First-principles data

r2SCAN predicts that B_i at the C54-TiSi2(001)/TiN(111) CSL interface (N-terminated TiN) (1.38 nm² per solute atom, 7:19 coincidence of surface unit cells, 4.2° in-plane rotation, strain in TiN of -3.1% and -3.6%, a-axis shortest and c-axis longest) (remark: not checked against measurements; an idealized interface, with no sites tried inside the TiN; may depend strongly on the coverage; the host has moments that may be an artifact; the conductor would break within itself first; the fracture surfaces are metastable) has a free-surface segregation energy from an interstitial site in bulk TiSi2 (negative if bound) (solute on the TiN fracture surface) of -3.33 eV.